First-principles data

O on C's site near the interface of nitrided SiO2 on the polar faces of 4H-SiC, 0.9 Å into the 4H-SiC from interface 1, the Si face, (0001), of 4H-SiC against nitrided SiO2 by HISS (remark: one site in one model; the same calculation in HSE06 missed its lab check) => transition level above valence band of 4H-SiC (+2/+1) 2.17 eV, transition level above valence band of 4H-SiC (+1/0) 2.45 eV